Simulation summary

1. Hf4Se5Te3 (space group Cm), Cm order with 46% unlike pairs: optB88-vdW (remark: doubtful: it includes the strain energy of another functional's geometry) E_rel (reference: Cm ordering, 33% unlike pairs) -3.301 meV/atom
2. Ga3AlN4 (space group Cm), Cm order with 29% unlike pairs: r²SCAN+D3(BJ) (remark: doubtful: it includes the strain energy of another functional's geometry) E_rel (reference: Cm ordering, 33% unlike pairs) -0.717 meV/atom
3. SnSi3Ge4 (space group Cm), Cm order with 38% unlike pairs: CHGNet 0.3.0 (machine-learned potential) E_rel (reference: Cm ordering, 33% unlike pairs) -0.931 meV/atom
4. Sn2S3Se (space group Cm): MACE-MPA-0 (machine-learned potential) (remark: doubtful: it includes the strain energy of another functional's geometry) E_rel (reference: Cm ordering, 33% unlike pairs) 1.176 meV/atom